formula	space group	functional	result
lithium zinc silicate	C2221	r2SCAN	r2SCAN high-frequency relative permittivity 2.78
barium aluminum silicide BaAlSi	P-6m2	r2SCAN	bulk modulus B_0 52 GPa
AgCFKO3	Pmc21	r2SCAN	net magnetization 0.0 μB/atom
FeH2MnO4	P21	r2SCAN+U	volume 8 Å^3/atom